1. (10-10) 2H-AuAlO2 surface: r2SCAN+U+rVV10 IP 4.78 eV
2. Ba24Zr5RuO36 in P-3, (11-20) surface: r²SCAN IP 2.24 eV